Computed values

According to r²SCAN+rVV10, PbTaO₄ (#15) has a formation energy of -2.36 eV per atom.
At the r²SCAN+U level, ZnCo₄SiO₈ (#44) shows a formation energy of -1.63 eV per atom.